Q: What does r²SCAN+rVV10 give for C12H13NO2 (P21)?
A: The shear modulus of elasticity is 5.2 GPa, the modulus of elasticity is 13.2 GPa, the Poisson ratio is 0.28, the ρ is 1.35 g/cm³, the bulk modulus (K) is 9.7 GPa and the AU is 0.49.

Q: What does r²SCAN give for Ca8IrIn2 (C2/m)?
A: The shear modulus of elasticity is 15.2 GPa, the modulus of elasticity is 38.9 GPa, the Poisson ratio is 0.28, the ρ is 3.61 g/cm³, the bulk modulus (K) is 29.8 GPa and the AU is 0.54.

Q: What does r²SCAN give for Sc5RhPd4 (P4/mmm)?
A: The shear modulus of elasticity is 38.8 GPa, the modulus of elasticity is 106 GPa, the Poisson ratio is 0.36, the ρ is 7.11 g/cm³, the bulk modulus (K) is 127 GPa and the AU is 0.43.

Task: estimate the r²SCAN result for Ti4Nb2C3P3 (C2/c).
Answer: shear modulus of elasticity 144 GPa, modulus of elasticity 352 GPa, Poisson ratio 0.22, ρ 5.42 g/cm³, bulk modulus (K) 208 GPa and AU 0.32

Q: What does r²SCAN give for V6SiC3 (P2_1/m)?
A: The shear modulus of elasticity is 123 GPa, the modulus of elasticity is 316 GPa, the Poisson ratio is 0.28, the ρ is 5.68 g/cm³, the bulk modulus (K) is 243 GPa and the AU is 0.30.

Task: estimate the r²SCAN result for TiVAl6 (P4/mmm).
Answer: shear modulus of elasticity 106 GPa, modulus of elasticity 247 GPa, Poisson ratio 0.17, ρ 3.60 g/cm³, bulk modulus (K) 123 GPa and AU 0.34

Q: What does r²SCAN give for ZnSnTeO6 (P321)?
A: The shear modulus of elasticity is 65.3 GPa, the modulus of elasticity is 172 GPa, the Poisson ratio is 0.32, the ρ is 6.51 g/cm³, the bulk modulus (K) is 157 GPa and the AU is 0.36.

Q: What does r²SCAN give for La6In2CN (Fm-3m)?
A: The shear modulus of elasticity is 43.6 GPa, the modulus of elasticity is 107 GPa, the Poisson ratio is 0.22, the ρ is 6.42 g/cm³, the bulk modulus (K) is 64.2 GPa and the AU is 0.03.

Q: What does r²SCAN give for Ca2NiIr4Ge3 (P-4m2)?
A: The shear modulus of elasticity is 51.9 GPa, the modulus of elasticity is 140 GPa, the Poisson ratio is 0.35, the ρ is 10.7 g/cm³, the bulk modulus (K) is 155 GPa and the AU is 0.20.

Task: estimate the r²SCAN result for BiCuZrS4 (Imma).
Answer: shear modulus of elasticity 32.5 GPa, modulus of elasticity 84.4 GPa, Poisson ratio 0.30, ρ 5.23 g/cm³, bulk modulus (K) 70.3 GPa and AU 0.21

Task: estimate the r²SCAN+rVV10 result for Ca2LaMgN (P4/mmm).
Answer: shear modulus of elasticity 32.6 GPa, modulus of elasticity 79.8 GPa, Poisson ratio 0.23, ρ 3.29 g/cm³, bulk modulus (K) 46.6 GPa and AU 0.40

Task: estimate the r²SCAN result for Mg2GaO2(BO3) (Pbam).
Answer: shear modulus of elasticity 90.3 GPa, modulus of elasticity 231 GPa, Poisson ratio 0.28, ρ 4.14 g/cm³, bulk modulus (K) 173 GPa and AU 1.1

Q: What does r²SCAN give for La2Pd6P (R-3m)?
A: The shear modulus of elasticity is 28.4 GPa, the modulus of elasticity is 79.3 GPa, the Poisson ratio is 0.39, the ρ is 9.43 g/cm³, the bulk modulus (K) is 125 GPa and the AU is 0.18.

Measurements on Si (Fd-3m) find a shear modulus of 64.1 GPa, a Young's modulus of 165 GPa, a density of 2.33 g/cm³ (bulk) and a bulk modulus of 98 GPa (isothermal). Measurements on Si (diamond cubic, Fd-3m) find a Poisson's ratio of 0.28 (300 K, (100) orientation).
Q: What does r²SCAN give for silicon (P222_1)?
A: The shear modulus of elasticity is 59.5 GPa, the modulus of elasticity is 146 GPa, the Poisson ratio is 0.23, the ρ is 2.25 g/cm³, the bulk modulus (K) is 90.0 GPa and the AU is 0.14.

In the lab, SnF2 (C2/c) shows a shear modulus of 12.06 GPa (monoclinic, single crystal, 293 K, Hill average of single-crystal constants, ultrasonic pulse), a Poisson's ratio of 0.216 (monoclinic, single crystal, 293 K, Hill average of single-crystal constants, ultrasonic pulse), a density of 4.85 g/cm³ (293 K) and a bulk modulus of 17.19 GPa (monoclinic, single crystal, 293 K, adiabatic, Hill average of single-crystal constants, ultrasonic pulse).
Q: What does r²SCAN give for alpha-stannous fluoride (C2/c)?
A: The shear modulus of elasticity is 13.1 GPa, the modulus of elasticity is 31.6 GPa, the Poisson ratio is 0.21, the ρ is 4.93 g/cm³, the bulk modulus (K) is 16.8 GPa and the AU is 2.1.

Q: What does r²SCAN give for CaRu2B2 (I4/mmm)?
A: The shear modulus of elasticity is 48.4 GPa, the modulus of elasticity is 126 GPa, the Poisson ratio is 0.30, the ρ is 5.65 g/cm³, the bulk modulus (K) is 93.8 GPa and the AU is 5.1.